{"compound": "gas-phase dissociative electron attachment e⁻ + ZnMeEt → ZnMe⁻ + C2H5", "method": "r2SCAN-D4//ωB97X-D3(BJ)", "remark": "not checked against measurements", "Eth (thermochemical, 0 K) [eV]": 1.91}